{"formula": "(010)-oriented Ti2CN surface", "sg": "Cmmm, #65", "case": "17.0 Å film", "xc": "DFT (LDA)", "work function [eV]": 3.94}